Computed values

CdBr<sub>2</sub>(s) → CdBr<sub>2</sub>(g), layered structure, space group R-3m, 1 formula unit per primitive cell by rev-vdW-DF2 (remark: this method missed its lab check on differences between like compounds; the volume may be wrong, to judge by measurements) -> ΔE<sub>ZPE</sub> (gas minus crystal) -1.5 kJ/mol
Os<sub>3</sub>(CO)<sub>10</sub>H<sub>2</sub> in solid form, molecular crystal, space group P-1, 2 formula units per primitive cell by rev-vdW-DF2 (remark: this method missed its lab check on differences between like compounds) -> ΔE<sub>ZPE</sub> (gas minus crystal) -4.1 kJ/mol